First-principles data

When orthorhombic perovskite bismuth indate (Pna2_1) is calculated with r²SCAN, the onset of strong absorption (10 per μm) is 3.614 eV, the reflectance at 589 nm is 17.80 %, the refractive index at 589 nm is 2.459, the extinction coefficient at 589 nm is 0.000, the refractive index at 193 nm is 2.030 and the extinction coefficient at 193 nm is 1.511.
We ran r²SCAN on pyrochlore Lu2Ge2O7 (Fd-3m) and found that its onset of strong absorption (10 per μm) is 5.537 eV, its reflectance at 589 nm is 11.84 %, its refractive index at 589 nm is 2.049, its extinction coefficient at 589 nm is 0.000, its refractive index at 193 nm is 2.513 and its extinction coefficient at 193 nm is 0.478.